α-cristobalite SiO₂(101) with 4.9 Q3 silanols (single Si-OH) per nm², reaction O-H* + VCp2 → O-V(C5H5)* + CpH (first ligand exchange), A = 1.63 nm² per surface cell by transition-state theory on rev-vdW-DF2//r2SCAN+rVV10 (remark: r2SCAN+rVV10 missed its lab check on barriers; a second program differs on some of this step's energies; the products lie above the transition state) → log10 of the rate constant of crossing the barrier in s⁻¹ (from the adsorbed state, 100 °C) -0.5, log10 of the rate constant of crossing the barrier in s⁻¹ (from the adsorbed state, 200 °C) 2.2, log10 of the rate constant of crossing the barrier in s⁻¹ (from the adsorbed state, 300 °C) 4.1, log10 of the rate constant of crossing the barrier in s⁻¹ (from the adsorbed state, 400 °C) 5.3